{"formula": "chalcopyrite CuInSe2", "sg": "I-42d", "xc": "r²SCAN+rVV10", "ρ [g/cc]": 5.77, "energy relative to competing phases [meV per atom]": -33, "cohesive energy E_c [eV per atom]": 3.58, "N(E_F) [per eV per atom]": 0.00, "observed": "density = 5.78 g/cm³ (tetragonal), cohesive energy = 3.239 eV per atom (heat of atomization)"}
{"formula": "Co1 Fe5 Ge6", "sg": "P2/m", "xc": "r²SCAN+DMFT at 600 K with a fixed double counting, paramagnetic, with an assumed rate for phonons", "electrical resistivity at 600 K from dynamical mean-field theory [uOhm cm]": 97}